{"compound": "HfFe₄Al₈", "space_group": "I4/mmm, tetragonal", "method": "DFT (r2SCAN)", "remark": "without LO-TO splitting", "highest-frequency Γ mode without LO–TO splitting [cm^-1]": 427}
{"compound": "La₂CF₂", "space_group": "P3̄m1, trigonal", "method": "DFT (r2SCAN)", "remark": "without LO-TO splitting", "highest-frequency Γ mode without LO–TO splitting [cm^-1]": 470}
{"compound": "BaTeS₂", "space_group": "Imm2, orthorhombic", "method": "r²SCAN+rVV10", "remark": "without LO-TO splitting", "highest-frequency Γ mode without LO–TO splitting [cm^-1]": 355}
{"compound": "Ca₂Ti₂SnO₈", "space_group": "C2/m, monoclinic", "method": "DFT (r2SCAN)", "remark": "without LO-TO splitting", "highest-frequency Γ mode without LO–TO splitting [cm^-1]": 682}
{"compound": "BaZnOTe", "space_group": "P63mc", "method": "r²SCAN+rVV10", "remark": "without LO-TO splitting", "highest-frequency Γ mode without LO–TO splitting [cm^-1]": 579}
{"compound": "CeMg₂H₇", "space_group": "P4₁2₁2, tetragonal", "method": "DFT (r2SCAN)", "remark": "without LO-TO splitting", "highest-frequency Γ mode without LO–TO splitting [cm^-1]": 1331}
{"compound": "In₃SnO₆", "space_group": "R3̄, rhombohedral", "method": "DFT (r2SCAN)", "remark": "without LO-TO splitting", "highest-frequency Γ mode without LO–TO splitting [cm^-1]": 583}
{"compound": "Er2Be2GeO7", "space_group": "P-421m", "method": "DFT (r2SCAN)", "remark": "without LO-TO splitting", "highest-frequency Γ mode without LO–TO splitting [cm^-1]": 993}